Relaxed structures from a DFT study of the reaction F* + H* → HF(g) (recombinative desorption) at neighbouring atoms of two dimers in one row (Si-F and Ge-H) on otherwise clean Si(001)-2×1

They can include metastable forms, forms that only their symmetry keeps from distorting, and reference structures, such as a clean host or a free molecule. Many lattices were held, and may come from another functional. Learned potentials proposed many of the starting structures, and made any amorphous part.

A slab (1 F, 1 Ge, 33 H and 111 Si atoms), relaxed in r2SCAN+rVV10 with the first 64 atoms held:
146
Lattice="15.3748 0 0 0 15.3748 0 0 0 22.5" pbc="T T F"
H 1.922 0.789 6
H 5.766 0.789 6
H 9.609 0.789 6
H 13.453 0.789 6
H 1.922 3.055 6
H 5.766 3.055 6
H 9.609 3.055 6
H 13.453 3.055 6
H 1.922 4.633 6
H 5.766 4.633 6
H 9.609 4.633 6
H 13.453 4.633 6
H 1.922 6.899 6
H 5.766 6.899 6
H 9.609 6.899 6
H 13.453 6.899 6
H 1.922 8.476 6
H 5.766 8.476 6
H 9.609 8.476 6
H 13.453 8.476 6
H 1.922 10.742 6
H 5.766 10.742 6
H 9.609 10.742 6
H 13.453 10.742 6
H 1.922 12.32 6
H 5.766 12.32 6
H 9.609 12.32 6
H 13.453 12.32 6
H 1.922 14.586 6
H 5.766 14.586 6
H 9.609 14.586 6
H 13.453 14.586 6
Si 1.922 1.922 6.968
Si 5.766 1.922 6.968
Si 9.609 1.922 6.968
Si 13.453 1.922 6.968
Si 1.922 5.766 6.968
Si 5.766 5.766 6.968
Si 9.609 5.766 6.968
Si 13.453 5.766 6.968
Si 1.922 9.609 6.968
Si 5.766 9.609 6.968
Si 9.609 9.609 6.968
Si 13.453 9.609 6.968
Si 1.922 13.453 6.968
Si 5.766 13.453 6.968
Si 9.609 13.453 6.968
Si 13.453 13.453 6.968
Si 0 1.922 8.327
Si 3.844 1.922 8.327
Si 7.687 1.922 8.327
Si 11.531 1.922 8.327
Si 0 5.766 8.327
Si 3.844 5.766 8.327
Si 7.687 5.766 8.327
Si 11.531 5.766 8.327
Si 0 9.609 8.327
Si 3.844 9.609 8.327
Si 7.687 9.609 8.327
Si 11.531 9.609 8.327
Si 0 13.453 8.327
Si 3.844 13.453 8.327
Si 7.687 13.453 8.327
Si 11.531 13.453 8.327
Si 3.869 -0.001 9.688
Si 11.544 0 9.685
Si 15.318 0.002 9.674
Si 3.899 3.842 9.677
Si 7.667 3.841 9.681
Si 11.581 3.847 9.689
Si 15.347 3.844 9.689
Si 3.866 7.686 9.685
Si 7.648 7.693 9.689
Si 11.567 7.685 9.677
Si 15.32 7.685 9.677
Si 3.901 11.533 9.675
Si 7.657 11.533 9.675
Si 11.585 11.532 9.678
Si 15.356 11.529 9.685
Si 7.63 15.371 9.686
Si 1.894 0 10.935
Si 1.947 3.844 10.936
Si 1.896 7.686 10.939
Si 9.615 7.699 10.944
Si 1.951 11.529 10.938
Si 9.622 11.546 10.925
Si 9.621 3.854 10.953
Si 9.583 15.373 10.956
Si 13.431 0.01 11.122
Si 5.786 3.834 11.128
Si 5.751 7.69 11.133
Si 13.441 7.675 11.134
Si 5.78 11.539 11.132
Si 13.47 11.52 11.133
Si 13.467 3.852 11.152
Si 5.746 15.365 11.151
Si 1.918 1.921 12.259
Si 9.601 1.928 12.28
Si 1.915 5.763 12.264
Si 9.653 5.782 12.275
Si 1.929 9.608 12.265
Si 9.628 9.637 12.252
Si 9.541 13.443 12.274
Si 1.923 13.453 12.26
Si 5.761 1.922 12.548
Si 13.45 1.918 12.546
Si 5.743 5.759 12.523
Si 5.765 9.613 12.531
Si 13.458 9.598 12.537
Si 13.479 13.457 12.509
Si 13.426 5.771 12.57
Si 5.78 13.444 12.567
Si 7.807 9.707 13.737
Si 11.451 13.434 13.747
Si 0.104 1.815 13.795
Si 7.781 1.811 13.812
Si 3.731 2.027 13.796
Si 11.425 2.021 13.809
Si 3.73 5.652 13.795
Si 7.766 5.773 13.772
Si 11.394 5.779 13.833
Si 0.095 5.871 13.796
Si 0.107 9.492 13.793
Si 11.446 9.483 13.808
Si 3.747 9.715 13.799
Si 3.738 13.345 13.794
Si 7.798 13.436 13.842
Si 0.109 13.561 13.794
Si 10.46 0.019 14.526
Si 0.985 3.846 14.53
Si 8.743 3.804 14.541
Si 2.862 7.686 14.528
Si 0.98 11.524 14.524
Si 10.498 11.468 14.545
Si 2.85 15.372 14.53
Si 8.719 7.738 14.587
Si 10.949 3.875 15.212
Si 10.956 7.657 15.247
Si 3.204 11.532 15.247
Si 8.256 15.333 15.215
Si 0.624 0.001 15.253
Si 3.21 3.84 15.257
Si 0.638 7.682 15.251
Ge 8.218 11.526 15.34
H 7.734 9.37 16.688
F 7.671 8.435 16.795

A slab (1 F, 1 Ge, 33 H and 111 Si atoms), relaxed in r2SCAN+rVV10 with the first 64 atoms held:
146
Lattice="15.3748 0 0 0 15.3748 0 0 0 22.5" pbc="T T F"
H 1.922 0.789 6
H 5.766 0.789 6
H 9.609 0.789 6
H 13.453 0.789 6
H 1.922 3.055 6
H 5.766 3.055 6
H 9.609 3.055 6
H 13.453 3.055 6
H 1.922 4.633 6
H 5.766 4.633 6
H 9.609 4.633 6
H 13.453 4.633 6
H 1.922 6.899 6
H 5.766 6.899 6
H 9.609 6.899 6
H 13.453 6.899 6
H 1.922 8.476 6
H 5.766 8.476 6
H 9.609 8.476 6
H 13.453 8.476 6
H 1.922 10.742 6
H 5.766 10.742 6
H 9.609 10.742 6
H 13.453 10.742 6
H 1.922 12.32 6
H 5.766 12.32 6
H 9.609 12.32 6
H 13.453 12.32 6
H 1.922 14.586 6
H 5.766 14.586 6
H 9.609 14.586 6
H 13.453 14.586 6
Si 1.922 1.922 6.968
Si 5.766 1.922 6.968
Si 9.609 1.922 6.968
Si 13.453 1.922 6.968
Si 1.922 5.766 6.968
Si 5.766 5.766 6.968
Si 9.609 5.766 6.968
Si 13.453 5.766 6.968
Si 1.922 9.609 6.968
Si 5.766 9.609 6.968
Si 9.609 9.609 6.968
Si 13.453 9.609 6.968
Si 1.922 13.453 6.968
Si 5.766 13.453 6.968
Si 9.609 13.453 6.968
Si 13.453 13.453 6.968
Si 0 1.922 8.327
Si 3.844 1.922 8.327
Si 7.687 1.922 8.327
Si 11.531 1.922 8.327
Si 0 5.766 8.327
Si 3.844 5.766 8.327
Si 7.687 5.766 8.327
Si 11.531 5.766 8.327
Si 0 9.609 8.327
Si 3.844 9.609 8.327
Si 7.687 9.609 8.327
Si 11.531 9.609 8.327
Si 0 13.453 8.327
Si 3.844 13.453 8.327
Si 7.687 13.453 8.327
Si 11.531 13.453 8.327
Si 3.863 0.001 9.684
Si 7.629 -0.001 9.684
Si 11.544 0.002 9.685
Si 15.316 0.002 9.675
Si 3.9 3.84 9.673
Si 7.67 3.843 9.682
Si 11.585 3.846 9.685
Si 15.355 3.843 9.684
Si 3.863 7.686 9.682
Si 7.642 7.69 9.688
Si 11.555 7.688 9.681
Si 15.318 7.686 9.676
Si 3.903 11.533 9.676
Si 7.668 11.531 9.685
Si 11.579 11.528 9.688
Si 15.357 11.531 9.682
Si 1.892 0 10.935
Si 1.951 3.843 10.936
Si 1.894 7.686 10.936
Si 1.952 11.532 10.936
Si 9.631 3.855 10.953
Si 9.601 7.706 10.953
Si 9.625 11.526 10.959
Si 9.581 15.371 10.953
Si 13.43 0.007 11.125
Si 5.784 3.832 11.122
Si 13.477 3.845 11.138
Si 5.744 7.686 11.13
Si 13.436 7.681 11.13
Si 5.784 11.538 11.131
Si 13.476 11.53 11.131
Si 5.74 15.372 11.14
Si 1.92 1.921 12.261
Si 9.605 1.927 12.274
Si 1.923 5.764 12.262
Si 9.643 5.787 12.269
Si 1.925 9.609 12.259
Si 9.608 9.611 12.297
Si 9.573 13.448 12.274
Si 1.924 13.454 12.261
Si 5.763 1.922 12.545
Si 13.454 1.92 12.543
Si 5.745 5.75 12.516
Si 13.454 5.763 12.546
Si 5.752 9.612 12.527
Si 13.474 9.605 12.529
Si 13.472 13.461 12.522
Si 5.77 13.455 12.55
Si 7.776 5.778 13.743
Si 0.105 1.814 13.796
Si 7.785 1.808 13.812
Si 3.735 2.026 13.795
Si 11.429 2.023 13.801
Si 3.737 5.654 13.795
Si 11.429 5.692 13.795
Si 0.107 5.869 13.793
Si 0.114 9.498 13.792
Si 7.772 9.593 13.765
Si 11.458 9.606 13.778
Si 3.738 9.718 13.791
Si 3.74 13.348 13.793
Si 11.444 13.417 13.756
Si 7.798 13.533 13.797
Si 0.11 13.561 13.794
Si 10.501 0.021 14.533
Si 0.99 3.842 14.53
Si 8.728 3.803 14.526
Si 2.863 7.686 14.527
Si 0.989 11.53 14.527
Si 2.852 15.373 14.53
Si 10.822 7.662 14.902
Si 8.436 7.68 14.955
Ge 8.355 11.547 15.019
Si 10.802 11.521 14.961
Si 10.941 3.852 15.232
Si 0.639 7.683 15.247
Si 3.214 11.533 15.247
Si 8.285 15.359 15.239
Si 0.626 0 15.254
Si 3.215 3.84 15.252
F 7.85 7.662 16.457
H 7.831 11.526 16.461

A slab (1 Ge, 32 H and 111 Si atoms), relaxed in r2SCAN+rVV10 with the first 64 atoms held:
144
Lattice="15.3748 0 0 0 15.3748 0 0 0 22.5" pbc="T T F"
H 1.922 0.789 6
H 5.766 0.789 6
H 9.609 0.789 6
H 13.453 0.789 6
H 1.922 3.055 6
H 5.766 3.055 6
H 9.609 3.055 6
H 13.453 3.055 6
H 1.922 4.633 6
H 5.766 4.633 6
H 9.609 4.633 6
H 13.453 4.633 6
H 1.922 6.899 6
H 5.766 6.899 6
H 9.609 6.899 6
H 13.453 6.899 6
H 1.922 8.476 6
H 5.766 8.476 6
H 9.609 8.476 6
H 13.453 8.476 6
H 1.922 10.742 6
H 5.766 10.742 6
H 9.609 10.742 6
H 13.453 10.742 6
H 1.922 12.32 6
H 5.766 12.32 6
H 9.609 12.32 6
H 13.453 12.32 6
H 1.922 14.586 6
H 5.766 14.586 6
H 9.609 14.586 6
H 13.453 14.586 6
Si 1.922 1.922 6.968
Si 5.766 1.922 6.968
Si 9.609 1.922 6.968
Si 13.453 1.922 6.968
Si 1.922 5.766 6.968
Si 5.766 5.766 6.968
Si 9.609 5.766 6.968
Si 13.453 5.766 6.968
Si 1.922 9.609 6.968
Si 5.766 9.609 6.968
Si 9.609 9.609 6.968
Si 13.453 9.609 6.968
Si 1.922 13.453 6.968
Si 5.766 13.453 6.968
Si 9.609 13.453 6.968
Si 13.453 13.453 6.968
Si 0 1.922 8.327
Si 3.844 1.922 8.327
Si 7.687 1.922 8.327
Si 11.531 1.922 8.327
Si 0 5.766 8.327
Si 3.844 5.766 8.327
Si 7.687 5.766 8.327
Si 11.531 5.766 8.327
Si 0 9.609 8.327
Si 3.844 9.609 8.327
Si 7.687 9.609 8.327
Si 11.531 9.609 8.327
Si 0 13.453 8.327
Si 3.844 13.453 8.327
Si 7.687 13.453 8.327
Si 11.531 13.453 8.327
Si 3.869 -0.001 9.687
Si 11.547 0.002 9.683
Si 15.32 0.002 9.674
Si 3.898 3.841 9.674
Si 7.668 3.84 9.679
Si 11.588 3.845 9.683
Si 15.349 3.845 9.688
Si 3.868 7.688 9.685
Si 7.651 7.693 9.692
Si 11.564 7.688 9.679
Si 15.32 7.686 9.676
Si 3.9 11.532 9.677
Si 7.652 11.532 9.675
Si 11.573 11.527 9.686
Si 15.352 11.529 9.685
Si 7.632 15.373 9.685
Si 1.896 0 10.935
Si 1.948 3.843 10.936
Si 9.63 3.841 10.94
Si 1.897 7.686 10.936
Si 1.948 11.531 10.937
Si 9.606 11.531 10.937
Si 9.615 7.703 10.956
Si 9.587 15.372 10.952
Si 13.434 0.01 11.121
Si 5.785 3.832 11.122
Si 13.47 3.852 11.15
Si 5.754 7.694 11.136
Si 13.441 7.679 11.134
Si 5.779 11.537 11.136
Si 13.466 11.522 11.136
Si 5.747 15.365 11.149
Si 1.922 1.921 12.259
Si 9.61 1.924 12.282
Si 1.92 5.764 12.262
Si 9.669 5.766 12.254
Si 1.923 9.608 12.261
Si 9.602 9.628 12.296
Si 9.543 13.443 12.264
Si 1.925 13.454 12.261
Si 5.764 1.923 12.545
Si 13.455 1.919 12.545
Si 5.742 5.756 12.514
Si 5.767 9.614 12.543
Si 13.458 9.601 12.542
Si 13.48 13.46 12.511
Si 13.437 5.772 12.565
Si 5.786 13.446 12.564
Si 7.775 5.757 13.741
Si 11.449 13.442 13.741
Si 0.108 1.815 13.795
Si 7.783 1.816 13.813
Si 3.736 2.027 13.795
Si 11.436 2.024 13.812
Si 3.735 5.654 13.795
Si 11.406 5.764 13.819
Si 0.103 5.872 13.794
Si 0.108 9.494 13.795
Si 11.446 9.512 13.817
Si 3.74 9.719 13.793
Si 7.773 9.723 13.823
Si 3.744 13.347 13.791
Si 7.808 13.442 13.829
Si 0.111 13.563 13.795
Si 10.466 0.028 14.525
Si 0.989 3.845 14.529
Si 8.757 3.803 14.531
Si 2.863 7.689 14.527
Si 8.74 7.727 14.509
Si 0.982 11.527 14.527
Si 2.855 15.371 14.529
Si 10.481 11.492 14.559
Si 10.963 3.876 15.216
Si 10.943 7.654 15.203
Si 3.206 11.534 15.244
Si 8.26 15.336 15.208
Si 0.629 0.001 15.254
Si 3.215 3.84 15.253
Si 0.64 7.682 15.251
Ge 8.209 11.568 15.384
